DFT results

| formula | symmetry | functional | bulk modulus B [GPa] | lab value |
|---|---|---|---|---|
| SnPtTe4 | P-3m1 | optB88-vdW | 44 | - |
| titanium dioxide (TiO2) | P3221, No. 154 | PBEsol | 50 | TiO2 (phase not stated): bulk modulus 208 GPa |
| AgGaSn2O6 | R3, No. 146 | SevenNet-0 (machine-learned potential) | 139 | - |
| ordered In0.75Ga0.25Sb | R3m, No. 160 | PET-OMat-S (machine-learned potential) | 38 | - |